Simulation summary

At the HSE06 level, half-Heusler HoPdBi shows a number density of carriers of each sign without doping at 300 K of 1e+17 per cm³, a number density of carriers of each sign without doping at 600 K of 4e+18 per cm³ and a number density of carriers of each sign without doping at 900 K of 1.8e+19 per cm³.
At the HSE06 with spin–orbit coupling level, Co3InSnS2 (cobalt indium tin sulfide) (space group R-3m, rhombohedral) shows a number density of carriers of each sign without doping at 600 K of 5.2e+17 per cm³ and a number density of carriers of each sign without doping at 900 K of 8.4e+18 per cm³.
According to r²SCAN with spin–orbit coupling, IrSbSe (space group Pca21, orthorhombic) (remark: The undoped crystal's own electrons and holes change the coefficient by 10 μV/K or more up to 10¹⁸ per cm³ at 900 K, and the second set's often at heavier doping and lower temperature too. Those values hang on the gap, and on giving electrons and holes the same relaxation time. r2SCAN usually makes a gap too narrow. HSE06 gives these bands a gap of 1.55 eV) has a number density of carriers of each sign without doping at 600 K of 2.7e+15 per cm³ and a number density of carriers of each sign without doping at 900 K of 2.2e+17 per cm³.
At the r²SCAN with spin–orbit coupling level, Hg5Se4S (space group R3m, rhombohedral) (remark: The undoped crystal's own electrons and holes change the coefficient by 10 μV/K or more up to 10¹⁹ per cm³ at 300 K, up to 10²⁰ at 600 K and up to 10²⁰ at 900 K, and the second set's often at heavier doping and lower temperature too. Those values, of which some even have their sign reversed, hang on the overlap, and on giving electrons and holes the same relaxation time. r2SCAN can close a real gap. HSE06 gives these bands no gap) shows a number density of carriers of each sign without doping at 300 K of 3.9e+18 per cm³, a number density of carriers of each sign without doping at 600 K of 1.2e+19 per cm³ and a number density of carriers of each sign without doping at 900 K of 2.4e+19 per cm³.
At the r²SCAN with spin–orbit coupling level, wurtzite indium nitride (space group P63mc, hexagonal) (remark: The undoped crystal's own electrons and holes change the coefficient by 10 μV/K or more up to 10¹⁹ per cm³ at 300 K, up to 10²⁰ at 600 K and up to 10²⁰ at 900 K, and the second set's often at heavier doping and lower temperature too. Those values, of which some even have their sign reversed, hang on the gap, and on giving electrons and holes the same relaxation time. r2SCAN usually makes a gap too narrow. HSE06 gives these bands a gap of 0.68 eV) shows a number density of carriers of each sign without doping at 300 K of 4.3e+17 per cm³, a number density of carriers of each sign without doping at 600 K of 3e+18 per cm³ and a number density of carriers of each sign without doping at 900 K of 8.8e+18 per cm³.
According to r²SCAN with spin–orbit coupling, BeCdSi2As4 (space group I-4, tetragonal) has a number density of carriers of each sign without doping at 900 K of 2.3e+16 per cm³.
According to r²SCAN with spin–orbit coupling, BiInS3 (bismuth indium sulfide) (space group P21/m, monoclinic) (remark: The undoped crystal's own electrons and holes change the coefficient by 10 μV/K or more up to 10¹⁸ per cm³ at 900 K, and the second set's often at heavier doping and lower temperature too. Those values hang on the gap, and on giving electrons and holes the same relaxation time. r2SCAN usually makes a gap too narrow. HSE06 gives these bands a gap of 1.39 eV) has a number density of carriers of each sign without doping at 600 K of 3.2e+15 per cm³ and a number density of carriers of each sign without doping at 900 K of 2.2e+17 per cm³.
At the HSE06 with spin–orbit coupling level, CuInGeSe4 (space group I-4) shows a number density of carriers of each sign without doping at 900 K of 1.3e+15 per cm³.
At the r²SCAN with spin–orbit coupling level, MgHgSn2P4 (magnesium mercury tin phosphide) (space group I-4, tetragonal) (remark: The undoped crystal's own electrons and holes change the coefficient by 10 μV/K or more up to 10¹⁸ per cm³ at 900 K, and the second set's often at heavier doping and lower temperature too. Those values hang on the gap, and on giving electrons and holes the same relaxation time. r2SCAN usually makes a gap too narrow. HSE06 gives these bands a gap of 1.33 eV) shows a number density of carriers of each sign without doping at 600 K of 1.2e+15 per cm³ and a number density of carriers of each sign without doping at 900 K of 6.3e+16 per cm³.
At the r²SCAN with spin–orbit coupling level, TiMo2Se4S2 (space group P3m1) (remark: The undoped crystal's own electrons and holes change the coefficient by 10 μV/K or more up to 10²⁰ per cm³ at 300 K, up to 10²⁰ at 600 K and up to 10²¹ at 900 K, and the second set's often at heavier doping and lower temperature too. Those values, of which some even have their sign reversed, hang on the overlap, and on giving electrons and holes the same relaxation time. r2SCAN can close a real gap. HSE06 gives these bands a gap of 0.05 eV) shows a number density of carriers of each sign without doping at 300 K of 2.7e+20 per cm³, a number density of carriers of each sign without doping at 600 K of 3.8e+20 per cm³ and a number density of carriers of each sign without doping at 900 K of 5.6e+20 per cm³.
At the r²SCAN with spin–orbit coupling level, ZnSnSbAs (space group R3m) (remark: The undoped crystal's own electrons and holes change the coefficient by 10 μV/K or more up to 10¹⁹ per cm³ at 300 K, up to 10²⁰ at 600 K and up to 10²⁰ at 900 K, and the second set's often at heavier doping and lower temperature too. Those values, of which some even have their sign reversed, hang on the overlap, and on giving electrons and holes the same relaxation time. r2SCAN can close a real gap. HSE06 gives these bands a gap of 0.24 eV) shows a number density of carriers of each sign without doping at 300 K of 4.1e+18 per cm³, a number density of carriers of each sign without doping at 600 K of 1.5e+19 per cm³ and a number density of carriers of each sign without doping at 900 K of 3.2e+19 per cm³.
According to HSE06 with spin–orbit coupling, Be2Sn2AsP3 (space group C2, monoclinic) has a number density of carriers of each sign without doping at 900 K of 7.6e+15 per cm³.
At the r²SCAN with spin–orbit coupling level, AgZn2InTe4 (silver zinc indium telluride) (space group I-42m, tetragonal) (remark: The undoped crystal's own electrons and holes change the coefficient by 10 μV/K or more up to 10¹⁸ per cm³ at 900 K, and the second set's often at heavier doping and lower temperature too. Those values hang on the gap, and on giving electrons and holes the same relaxation time. r2SCAN usually makes a gap too narrow. HSE06 gives these bands a gap of 1.28 eV) shows a number density of carriers of each sign without doping at 600 K of 1.8e+15 per cm³ and a number density of carriers of each sign without doping at 900 K of 6.9e+16 per cm³.
According to r²SCAN with spin–orbit coupling, ZrRhP (zirconium rhodium phosphide) (space group Pnma, orthorhombic) (remark: The undoped crystal's own electrons and holes change the coefficient by 10 μV/K or more up to 10²¹ per cm³ at 300 K, up to 10²¹ at 600 K and up to 10²¹ at 900 K, and the second set's often at heavier doping and lower temperature too. Those values, of which some even have their sign reversed, hang on the overlap, and on giving electrons and holes the same relaxation time. r2SCAN can close a real gap. HSE06 gives these bands no gap) has a number density of carriers of each sign without doping at 300 K of 9.9e+19 per cm³, a number density of carriers of each sign without doping at 600 K of 2.1e+20 per cm³ and a number density of carriers of each sign without doping at 900 K of 3.7e+20 per cm³.
At the HSE06 with spin–orbit coupling level, CaMg2As2 (calcium magnesium arsenide) (space group P-3m1, trigonal) shows a number density of carriers of each sign without doping at 900 K of 9.1e+14 per cm³.
At the HSE06 with spin–orbit coupling level, zirconium trisulfide (ZrS3) (space group Cmcm, orthorhombic) shows a number density of carriers of each sign without doping at 900 K of 2.1e+15 per cm³.